DFT results

r²SCAN run on ZrNiCu₄ (F-43m), vanadium dopant on a zirconium site, V doping level: 12.5% finished: lattice parameter a = 6.753 angstrom, mean distance between the dopant and its 16 nearest neighbours = 2.765 angstrom, ΔV/V (per-atom volumes) = -1.013 %
r²SCAN run on Hf₂Pt (Fd-3m), scandium dopant on a hafnium site (Sc_Hf) (14-fold site), 1 of 16 replaced finished: lattice parameter a = 12.45 angstrom, mean distance between the dopant and its 2 nearest neighbours = 2.698 angstrom, ΔV/V (per-atom volumes) = -0.058 %
r²SCAN run on Sn₂Ge₃STe₄ (Cm) finished: lattice parameter a = 7.735 angstrom, unit-cell parameter b = 20.83 angstrom, unit-cell edge length c = 4.569 angstrom
r2SCAN+D3(BJ) run on TeSe₂ (C2), gallium dopant on a tellurium site (Ga_Te), 1 of 8 replaced finished: lattice parameter a = 7.364 angstrom, unit-cell parameter b = 4.277 angstrom, unit-cell edge length c = 5.342 angstrom, mean distance between the dopant and its 2 nearest neighbours = 2.458 angstrom, ΔV/V (per-atom volumes) = -3.444 %
HSE run on Sc₂InAlN₄ (P4mm) finished: lattice parameter a = 3.158 angstrom, unit-cell edge length c = 8.804 angstrom, ρ = 5.443 g/cm3, mean nearest-neighbour distance = 2.123 angstrom, closest atom–atom distance = 2.059 angstrom
r²SCAN run on CuBS₂ (I-42d), nickel dopant on a boron site (Ni_B), 1 of 10 replaced finished: lattice parameter a = 4.999 angstrom, unit-cell edge length c = 9.205 angstrom, mean distance between the dopant and its 4 nearest neighbours = 2.177 angstrom, ΔV/V (per-atom volumes) = 2.254 %
GGA-PBEsol run on Cu3Au-type PtCu₃, erbium dopant on a platinum site (Er_Pt), 1 of 8 replaced finished: lattice parameter a = 3.697 angstrom, mean distance between the dopant and its 12 nearest neighbours = 2.690 angstrom, ΔV/V (per-atom volumes) = 2.516 %
HSE run on hexagonal lithium peroxide (P6₃/mmc), hafnium dopant on a lithium site (Hf_Li) (site 2 of 2), 1 of 16 replaced finished: lattice parameter a = 3.092 angstrom, unit-cell edge length c = 8.268 angstrom, mean distance between the dopant and its 6 nearest neighbours = 2.052 angstrom, ΔV/V (per-atom volumes) = 6.756 %